Simulation summary

TaNbGe4 (C2/m), (110) facet, 9.4 Å film
functional: HSE12+SOC
computed energy gap: 0.0 eV

Ta2WAl (P4/mmm)
functional: vdW-DF3-opt2
remark: doubtful: it includes the strain energy of another functional's geometry
ΔHf: -0.1 eV/atom

CoAl2Si2 (C2/m)
functional: PBEsol
volume: 14 Å^3/atom

Ti2W (I4/mmm), (110) facet, 6.8 Å film
functional: HSE06
DOS near EF (about ±0.2 eV): 1.139 states/eV per atom

BaSr2O3 (Immm), (100) surface, 5.5 Å film
functional: r2SCAN
electron affinity (EA): 1.4 eV

BaMgCu2 (R-3m), (11-20) facet, 9.0 Å film
functional: TM
remark: doubtful: it includes the strain energy of another functional's geometry
surface formation energy: 0.9 J m-2

La3Pd2CuAl3 (P-62m), (10-10) surface, 18.8 Å film
functional: r2SCAN+SOC
remark: doubtful: it includes the strain energy of another functional's geometry
surface formation energy: 1.1 J m-2

In4N3As (P3m1), (11-20) facet, 3.7 Å film
functional: HISS
electron affinity (EA): 3.5 eV

Zr5In (Cmmm)
functional: vdW-DF
remark: doubtful: it includes the strain energy of another functional's geometry
ΔHf: -0.1 eV/atom

Hf3CuGa3 (C2/m), Zr-on-Hf substitution (9-fold site), 1 in 18
functional: HSE06
substitution energy E_sub: -0.3 eV

ZrTe, neutral missing Te atom in a sheet, 36-atom cell
functional: r2SCAN
largest local magnetic moment (spin contribution): 0.000 μ_B

Pb2ZnReO6 (I4/m)
functional: WC
magnetization M: 0.0 Bohr magnetons per atom

MoTe2 (P6_3mc), 2D sheet, 2 layers
functional: HSE06
IP: 5.2 eV
measured: MoTe2 (P63/mmc): ionisation energy = 4.9 eV ((0001) face, photoemission)

Cd2OSe (Pnma), (100) facet, 6.0 Å film
functional: PBEsol
IP: 5.0 eV

Ti8C2N (C2/m)
functional: PBEsol+DMFT
largest local d moment surviving at long times in the paramagnet: 0.132 μ_B
largest instantaneous d-shell moment m_inst: 1.603 μ_B
quasiparticle mass enhancement factor m*/mb: 1.204

LiO (P4_2/mnm), neutral missing Li atom, 32-atom cell, Li-rich
functional: r2SCAN
formation energy E_f: 4.1 eV

In3N2P (R3), Pb-on-In substitution (site 3 of 4), 1 in 12
functional: r2SCAN
lattice constant a: 6.540 angstrom
unit-cell parameter c: 18.54 angstrom
average distance from the impurity site to the 4 nearest atoms: 2.469 angstrom
relative change in volume per atom: 2.549 %

Mg2Rh6C (Fm-3m)
functional: r2SCAN
lattice constant a: 7.860 angstrom
density: 9.274 g/cm³
mean nearest-neighbour distance: 2.187 angstrom
smallest interatomic separation: 2.018 angstrom

Ag2Sn (I4/mmm), (100) facet, 7.3 Å film
functional: PBEsol+D3
electron work function: 4.3 eV

Zr3SeTe5 (P3m1), neutral missing Zr atom (site 3 of 3), 36-atom cell
functional: HISS
DOS near EF (about ±0.4 eV): 0.247 states/eV per atom

MgHf5Ir6 (Immm), (001) facet, 19.6 Å film
functional: HSE06
DOS near EF (about ±0.2 eV): 0.443 states/eV per atom

Pt10GeSi4 (C2/m), (110) surface, 10.7 Å film
functional: r2SCAN
surface formation energy: 2.0 J m-2

La2Mn2CGe2 (C2/m), (010) surface, 6.1 Å film
functional: HISS
computed energy gap: 0.0 eV

Cu3AsSe4 (Pmn2_1), neutral missing Cu atom (site 1 of 2), 32-atom cell, from the pure elements
functional: r2SCAN
formation energy E_f: 0.4 eV

MgPt2Al (P4/mmm), (110) surface, 6.1 Å film
functional: optB88-vdW
remark: doubtful: it includes the strain energy of another functional's geometry
surface formation energy: 1.6 J m-2

VNi12Ga3 (P4/mmm)
functional: MVS
DOS near EF (about ±0.4 eV): 0.711 states/eV per atom
spin polarisation in the vicinity of the Fermi level: -45.75 %
largest local magnetic moment (spin contribution): 0.381 μ_B

Mg2YPd5 (I4/mmm), Sn substituting for Mg, 1 in 8
functional: r2SCAN
substitution energy E_sub: 0.0 eV

Mn2Pd3Ag5Au (Cm)
functional: PET-OMat-S (machine-learned potential)
volume: 17 Å^3/atom

BaSr3O8 (Immm)
functional: r2SCAN
remark: doubtful: the cell and its end members may not have kept one structure
E_mix (ref. BaO2 and SrO2, both I4/mmm): 17.55 meV per atom

TeO2 (Pmc21)
functional: RS-DDH
threshold energy for strong absorption (10 per micrometer): 5.171 eV
reflectance (589 nm): 13.14 %
589 nm refractive index: 2.137
imaginary refractive index (589 nm): 0.000
193 nm refractive index: 2.807
imaginary refractive index (193 nm): 1.298
measured: TeO2 (phase not stated): refractive index = 2.26 (single crystal, at 630 nm, anomalous Bragg diffraction geometry)

FeNi6Ga (P4/mmm), neutral missing Ni atom (next to 4 Ga and 8 Ni), 32-atom cell, from the pure elements
functional: r2SCAN
formation energy E_f: 1.3 eV

ZrTa3Ir4Si4 (Pm), neutral Ta vacancy (next to 6 Ir, 5 Si, 2 Ta and 2 Zr), 24-atom cell, from the pure elements
functional: r2SCAN+D3(BJ)
formation energy E_f: 3.3 eV